Simulation summary

C12H20CoN10O6 in P-1 by r2SCAN+rVV10 -> electron density of states mass 8.4 m_e, effective density of conduction states at 300 K 6.1e+20 per cm³, distance to the next conduction band of its spin 0.16 eV, distance to the conduction bottom of the other spin 0.24 eV, hole density of states mass 15 m_e, effective density of valence states at 300 K 1.5e+21 per cm³
YNpGe2O8 in I-4m2 by DFT (r2SCAN) -> electron density of states mass 3.9 m_e, effective density of conduction states at 300 K 1.9e+20 per cm³, distance to the next conduction band of its spin 0.14 eV, distance to the conduction bottom of the other spin 1.04 eV, hole mass 8.9 m_e, hole density of states mass 8.8 m_e
FeTiO3 in Cc by r2SCAN+U -> electron density of states mass 6.5 m_e, effective density of conduction states at 300 K 4.2e+20 per cm³, distance to the next conduction band of its spin 0.03 eV, hole mass 24 m_e, hole density of states mass 33 m_e, effective density of valence states at 300 K 4.8e+21 per cm³
P-phase Cu2MoS4 by r2SCAN+rVV10 -> electron density of states mass 2.0 m_e, effective density of conduction states at 300 K 7.3e+19 per cm³, distance to the next conduction band 0.25 eV, hole mass 1.2 m_e, hole density of states mass 2.0 m_e, effective density of valence states at 300 K 7e+19 per cm³
C2H5N4O3PZn in C2/c by r2SCAN+rVV10 -> electron density of states mass 7.4 m_e, effective density of conduction states at 300 K 5.1e+20 per cm³, distance to the next conduction band 0.00 eV, hole mass 4.9 m_e, hole density of states mass 5.9 m_e, effective density of valence states at 300 K 3.6e+20 per cm³
C18H17N3O2 in P-1 by r2SCAN+rVV10 -> electron density of states mass 19 m_e, effective density of conduction states at 300 K 2.1e+21 per cm³, distance to the next conduction band 0.00 eV, hole mass 27 m_e, hole density of states mass 12 m_e, effective density of valence states at 300 K 1e+21 per cm³
ordered Sb2Se1.5S1.5 in P21/m by r2SCAN+rVV10 -> electron density of states mass 1.0 m_e, effective density of conduction states at 300 K 2.6e+19 per cm³, distance to the next conduction band 0.11 eV, hole mass 1.2 m_e, hole density of states mass 1.8 m_e, effective density of valence states at 300 K 6.2e+19 per cm³
CuGeO3 in P-1 by DFT (r2SCAN) -> electron density of states mass 6.5 m_e, effective density of conduction states at 300 K 4.2e+20 per cm³, distance to the next conduction band of its spin 0.00 eV, hole mass 19 m_e, hole density of states mass 14 m_e, effective density of valence states at 300 K 1.3e+21 per cm³
Ag2HfF7 in C2/c by DFT (r2SCAN) -> electron density of states mass 4.1 m_e, effective density of conduction states at 300 K 2.1e+20 per cm³, distance to the next conduction band of its spin 0.00 eV, distance to the conduction bottom of the other spin 3.45 eV, hole mass 6.4 m_e, hole density of states mass 4.0 m_e
CsAg2InBr6 in R3 by r2SCAN+rVV10 -> electron density of states mass 0.34 m_e, effective density of conduction states at 300 K 5e+18 per cm³, distance to the next conduction band 1.60 eV, hole mass 1.6 m_e, hole density of states mass 5.3 m_e, effective density of valence states at 300 K 3.1e+20 per cm³
double perovskite LiLa2RuO6 by DFT (r2SCAN) -> electron density of states mass 3.5 m_e, effective density of conduction states at 300 K 1.6e+20 per cm³, distance to the next conduction band of its spin 0.10 eV, hole mass 4.1 m_e, hole density of states mass 4.6 m_e, effective density of valence states at 300 K 2.5e+20 per cm³
SrBi2Ta2O9 in Aea2 by DFT (r2SCAN) -> electron density of states mass 1.1 m_e, effective density of conduction states at 300 K 2.9e+19 per cm³, distance to the next conduction band 0.10 eV, hole mass 3.3 m_e, hole density of states mass 8.5 m_e, effective density of valence states at 300 K 6.2e+20 per cm³